Calculated properties

DFT (r2SCAN) gives interstitial Bi in amorphous Si₃N₄ (EF = E_CBM − Eg/2) (remark: not checked against measurements; a learned potential made the glass; the guest binds to a flaw of the glass in some cells) a charge state with the lowest formation energy of 1 e.

transition-state theory on RPBE//r²SCAN+rVV10 predicts that the reaction O-SiH(NMe2)2* + NH2 → O-Si(NMe2)2* + NH3 (hydrogen abstraction by a radical; following O-H* + SiH(NMe2)3 → O-SiH(NMe2)2* + HNMe2; the grafted Si is bonded to one O of the surface) on α-cristobalite SiO₂(101) with a single-silanol density of 4.9 nm⁻² (1.63 nm² supercell) (remark: not checked against measurements; depends by tenths of an eV on whether the radical is hydrogen-bonded; depends on whether the radical takes a hydrogen bond) has a log10 of the number of barrier crossings per second per free site from the gas at 1 Torr and 100 °C of 4.5, a log10 of the number of barrier crossings per second per free site from the gas at 1 Torr and 200 °C of 4.0, a log10 of the number of barrier crossings per second per free site from the gas at 1 Torr and 300 °C of 3.7 and a log10 of the number of barrier crossings per second per free site from the gas at 1 Torr and 400 °C of 3.6.

RPBE//rev-vdW-DF2 gives dissociation of adsorbed cyclo[CH₂CH₂CH₂CH₂CHCH] into cyclo[CH₂CH₂CH₂CHCHCH]* and H* on Mo(111) (remark: not checked against measurements) a reaction energy for separately adsorbed reactants and products of -0.32 eV.

HSE06 on r²SCAN geometries predicts that an H atom (of a hydroxyl; nearest O at 0.966 and 2.48 Å; its O has Ga at 2.05 Å (which has 5 O), Ga at 2.10 Å (5 O), Zn at 2.18 Å (4 O)) at interstitial H (charge -1; as a hydroxyl; nearest metals Ga at 2.5 Å, Ga at 2.6 Å, Zn at 2.6 Å, Ga at 2.8 Å and Zn at 2.9 Å) in InGaZnO₄ (amorphous, quench rate = 270 K/ps) (remark: such values missed their lab check, which had only other elements; a learned potential made the glass; it may ionize in a larger cell; metals trap two of the electrons, and in HSE06 such forms are almost never as stable as charge +1) has a C_Q (e²qQ/h) of ²H of 0.302 MHz and an EFG tensor asymmetry of 0.04.

rev-vdW-DF2 predicts that solid Zr(C9H19O4Si2)2(OSiMe3)2 (C9H19O4Si2 has SMILES C[Si](C)(C)OC(=O)C=C([O-])O[Si](C)(C)C) (molecular crystal, space group C2/c, 2 formula units per primitive cell) (remark: this method missed its lab check on differences between like compounds; the volume may be wrong, to judge by measurements) has a Δ_subE_ZPE of -7.5 kJ mol⁻¹.

one-shot HSE06 on r²SCAN+rVV10 orbitals and geometries predicts that a free-standing (001) film of 6 cation layers cut from non-polar orthorhombic (Pbcn) HfO2 (indexed on a 4.9 × 5.7 × 5.2 Å cell, with 1 H2O taken up on each face per 28 Å² cell) (remark: this method missed its lab check; sensitive to the arrangement of H; the k-mesh can miss a band edge) has an ionisation energy I from bulk Ev (mean of top and bottom faces) of 7.50 eV.

r²SCAN+rVV10 gives a Si atom (in SiH; bonded to H, and to 3 W of the surface) of reacted SiH4 (split into SiH3 (on W) and H (on W)) on pristine W(110) (areal coverage of 0.88 per square nanometer) (remark: other products may be lower) a r(Si-H) of 1.48 Å, a shortest Si–W bond length to the surface of 2.47 Å, a length of the longest bond from silicon to surface tungsten of 2.68 Å and a vertical position with respect to the top non-H surface atom prior to adsorption of 1.9 Å.

scalar-relativistic r²SCAN gives an isolated pair of neutral Os and Au atoms (lowest electronic state found, head-on collision, by centre-of-mass energy) (remark: not checked against measurements; lacks spin-orbit coupling, which matters here) a classical turning point at 1 eV of 1.970 Å, a classical turning point at 3 eV of 1.887 Å, a classical turning point at 10 eV of 1.720 Å, a classical turning point at 30 eV of 1.510 Å and a classical turning point at 100 eV of 1.249 Å.

DFT-PBEsol gives the [011]-oriented step edge on the aluminum-terminated (100) face of nickel monoaluminide (NiAl) [Pm3̄m] (unreconstructed, one layer high, from the vicinal (2 -1 1) surface with terraces 4.0 Å wide, third lowest-energy edge termination in PBEsol at midway chemical potentials, whose least coordinated atom is Al with 4 neighbours, with 1 more Al atom per period than the crystal and its terraces would have, for the Al atom with 13 neighbours within 2.98 Å) an atomic shift from the bulk-truncated position perpendicular to the vicinal plane (positive toward the vacuum) of 0.05 Å and a mean bond-length relaxation (d − d_bulk)/d_bulk of 0.1 %.

DD-r²SCAN + one-dimensional multiphonon theory with HSE06 coupling gives the v_O-v_O associate in beta-gallia [C2/m] (first O site 3-coordinate by Ga, mean 1.87 Å, second O site 3-coordinate by Ga, mean 1.87 Å, spin-only moments 1 μB (charge +1) and 0 μB (charge 0), charge +1 in a higher-lying local minimum) (remark: one charge is never the lowest (negative U); the host also self-traps holes; from an extrapolated curve; depends on where the coupling is taken; such values missed their lab check badly, and real capture can be far faster) a direct MPE hole capture cross section at room temperature (initial charge 0) of 5.9e-20 cm².

DD-r²SCAN predicts that Rhᵢ in 4H-carborundum [P6₃mc] (total magnetic moment 2 μB for q = +1 and 1 μB for q = 0, metastable configuration at q = +1) has a mass-weighted displacement ΔQ between charge states +1 and 0 of 3.80 amu^½ Å and a maximum atomic displacement between charge states +1 and 0 of 0.53 Å.

harmonic transition-state theory on optB88-vdW//rev-vdW-DF2 predicts that the reaction Ru(PhEt)(chd)* → Ru(cyclo[CH2CHCHCHCHCH])(PhEt)* + H* on Ru(0001) precovered with 1.3 PhEt per nm² (1.59 nm² cell, PhEt: ethylbenzene, chd: 1,3-cyclohexadiene) (remark: the same calculation in rev-vdW-DF2 missed its lab check on clean surfaces' barriers; may be too fast, as any rise to the separated fragments isn't counted) has a log10 of the forward rate constant in s⁻¹ at 200 °C of 6.9, a log10 of the forward rate constant in s⁻¹ at 300 °C of 7.9 and a log10 of the forward rate constant in s⁻¹ at 400 °C of 8.7.

HISS + one-dimensional multiphonon theory with HSE06 coupling predicts that Al_In in bixbyite indium sesquioxide (In site with O coordination number 6 and average bond distance 2.19 Å, supercell moment 1 μB for charge +1, 0 μB for charge 0, metastable atomic arrangement for charge 0) (remark: the carrier changes its orbital on the way; other routes probably dominate; such values missed their lab check badly, and real capture can be far faster) has an electron capture cross-section σn at room temperature via direct multiphonon emission, defect charge q = +1 before capture of 7.1e-19 cm².

PBEsol ΔSCF on r²SCAN+rVV10 geometries predicts that a Cl atom (bonded to 3 Cu of the surface) of reacted SiMe2Cl2 (split into C2H6ClSi (on Cu) and Cl (on Cu)) on pristine Cu(111) (areal coverage of 1.14 per square nanometer) (remark: its lab check passed, but had no case like this; other products may be lower) has a Cl 2p3/2 binding energy (referenced to the Fermi level, calibrated to one measured line) of 198.43 eV.

RPBE-D3//r²SCAN+rVV10 predicts that CF₃COOH adsorbed on the (0001) face of β-Si₃N₄ carrying 6.0 × 10¹⁴ cm⁻² NH₂ and 6.0 × 10¹⁴ cm⁻² NH (coverage 0.67 per nm², reacted: split into C2O2F3 (unbound) and H (on N), 1 O-H bond opened) (remark: not checked against measurements) has a ΔE_ads, reactive, from the gas phase (exothermic < 0) of -1.13 eV.

r²SCAN ΔSCF on HSE06 geometries predicts that an O atom (bonded to 2 Si at 1.60 to 1.61 Å with an angle of 123°; 5.7 Å into the amorphous SiO2 from the interface) in a stack of SiO2 on Ge(001) (remark: atoms' shifts narrowly missed their lab check; one small model of the interface) has a ΔEB(O 1s) referenced to the average line position inside the a-SiO₂ layer of -0.05 eV.

binary-encounter-Bethe (BEB) theory on Hartree-Fock orbitals with an ωB97M-V threshold predicts that gaseous TiCl2(OMe)2 (name: dichlorodimethoxotitanium) (remark: not checked against measurements; Hartree-Fock's electronic state may differ from DFT's) has an electron-impact ionisation rate coefficient for Maxwellian electrons at kT = 2 eV of 2.1e-16 m³/s, an electron-impact ionisation rate coefficient for Maxwellian electrons at kT = 3 eV of 2.2e-15 m³/s, an electron-impact ionisation rate coefficient for Maxwellian electrons at kT = 5 eV of 1.8e-14 m³/s and an electron-impact ionisation rate coefficient for Maxwellian electrons at kT = 10 eV of 1e-13 m³/s.

hybrid DFT (HSE06) predicts that LaNi₉Si₂ (lanthanum nickel silicide) [I4₁/amd] (crystal structure from r2SCAN) has a ballistic conductance per unit area across the (001) plane of 0.475 ×10¹⁵ S/m², a ballistic conductance per unit area across the (100) plane of 0.309 ×10¹⁵ S/m², a ballistic conductance per unit area across the (110) plane of 0.321 ×10¹⁵ S/m², a ballistic conductance per unit area across the (101) plane of 0.439 ×10¹⁵ S/m² and a ballistic conductance per unit area across the (111) plane of 0.419 ×10¹⁵ S/m².